TiCo3 (P6_3/mmc) / GGA-PBEsol / lattice constant a: 5.029 Å / lattice constant c: 8.205 Å / density: 8.303 g/cm³ / mean distance to the nearest neighbour: 2.479 Å / shortest distance between two atoms: 2.436 Å
HfMn5O6 (P-6) / SOGGA11 (remark: not the ground state) / net magnetic moment: 1.92 μB per atom
LaPd2GaGe(100) (P4/nmm), 8.6 Å thin film / r2SCAN meta-GGA / surface energy: 1.21 J/m²
Co5CuGa4 (P4/mmm) / PBEsol+DMFT / largest lasting moment of a d shell in the paramagnet: 0.415 μB / largest instantaneous moment of a d shell: 1.452 μB / mass enhancement of the quasiparticles: 1.678
Mg3BN3 (P6_3/mmc) / GW (G0W0@r²SCAN) / calculated widest gap near the Fermi level: 2.918 eV / calculated gap between filled and empty levels: 2.918 eV
V2Rh9Al (P4/mmm), neutral missing vanadium atom (Va_V), supercell size: 48 atoms / GGA-PBEsol / density of states within about 0.4 eV of the Fermi level: 0.906 states/eV per atom
Mn2SSe2 (R-3m) / rVV10 / formation energy: -0.45 eV per atom
KLi2AcBi2 (P-3m1) / r²SCAN+SOC / hole mass (harmonic mean over directions): 0.155 m_e
Al3AsSb2 (P63mc) / r2SCAN meta-GGA / lattice constant a: 4.238 Å / lattice constant c: 20.99 Å
TaNi5 (F-43m), neutral nickel on the tantalum site (NiTa), 24-atom supercell, Ni-rich conditions / r2SCAN meta-GGA (remark: doubtful) / formation energy: 1.99 eV
CaPt2GeSi (P4/nmm) / r²SCAN+SOC / volume: 18.0 Å³ per atom
1T-SnSe2 (P-3m1), selenium-site bismuth (BiSe), substitution level 1/18 / HSE06+D3(BJ) / calculated widest gap near the Fermi level: 0.314 eV / calculated gap between filled and empty levels: 0.000 eV [experimental value: SnSe2 (P-3m1): band gap = 1.03 eV (n-type)]
Na5BrI4 (I4/mmm), iodine-site sulfur (SI) (site 2 of 2), substitution level 1/12 / GAM / net spin moment of the cell: 1 μB / largest spin moment on one atom: 0.495 μB
Hf2Ta3VC6 (C2/m), neutral boron interstitial defect (B_i), 36-atom cell, μi = μi(pure element) / GGA-PBEsol / formation energy: 2.24 eV
W4Cr5 (I4/mmm) / r2SCAN meta-GGA / lattice constant a: 8.990 Å / lattice constant c: 3.015 Å
Mg2Zn3S2Te3 (R3m), (11-20) surface, 6.3 Å film / r2SCAN meta-GGA / electron affinity: 3.29 eV
Mo6CoAg (Pm-3), silver-site indium (InAg), substitution level 1/4 / PBEsol+DMFT / largest lasting moment of a d shell in the paramagnet: 0.525 μB / largest instantaneous moment of a d shell: 1.770 μB
Na3BrI2 (Immm), (100) surface, 11.0 Å film / r2SCAN meta-GGA / surface energy: 0.26 J/m²
zinc-blende CdS (F-43m), Si substituting for S, 1 in 16 / DFT-LDA / calculated gap between filled and empty levels: 0.000 eV
wurtzite-stannite Cu2HgSiS4, mercury-site hafnium (HfHg), substitution level 1/4 / GW (G0W0@r²SCAN) / calculated widest gap near the Fermi level: 1.032 eV / calculated gap between filled and empty levels: 1.032 eV
Ir2PtNiAl4(110) (P4mm), 10.4 Å thin film / MS-PBEl / density of states within about 0.2 eV of the Fermi level: 0.473 states/eV per atom
Cd2HgZnS4 (Pmm2), neutral zinc on the cadmium site (ZnCd), 32-atom cell, μi = μi(pure element) / r²SCAN+SOC (remark: doubtful: it includes the strain energy of another functional's geometry) / formation energy: -0.25 eV
CaAu2In(10-10) (P6_3/mmc), 4.1 Å thin film / optB88-vdW (remark: doubtful: it includes the strain energy of another functional's geometry) / surface energy: 1.06 J/m²
MgHfPt14 (P4/mmm) / r2SCAN meta-GGA / lattice constant a: 5.544 Å / lattice constant c: 8.064 Å
Cs2NaVF6 (R-3m), neutral Cs vacancy (site 1 of 2), 40-atom cell, from the pure elements / r2SCAN meta-GGA (remark: doubtful: the cell isn't fully relaxed) / formation energy: 2.61 eV
Cd3Zn3S4Se2(100) (C2), 6.0 Å thin film / PET-OMAD-S (machine-learned potential) / surface energy: 0.42 J/m²
Zr2CS MAX phase (P63/mmc) / GGA-PBEsol / formation energy: -1.50 eV per atom
CaV3Sb4 (Fmmm), antimony-site germanium (Ge_Sb) (6-fold site), substitution level 1/16 / DFT-LDA / density of states within about 0.4 eV of the Fermi level: 0.752 states/eV per atom
Sc2Pt5Zn(100) (Pbam), 5.6 Å thin film / r2SCAN meta-GGA / surface energy: 1.97 J/m²
BaTiH4 (R-3m) / DFT-LDA / calculated band gap: 0.00 eV
CoCu3Al6(11-20) (P3m1), 8.1 Å thin film / HISS / calculated band gap: 0.00 eV
Hf2Ge (I4/mcm), germanium-site lithium (LiGe), substitution level 1/8 / r2SCAN meta-GGA / lattice constant a: 6.615 Å / lattice constant c: 5.277 Å / mean distance from the doped site to its 10 nearest neighbours: 2.797 Å / change in volume per atom: 0.257 %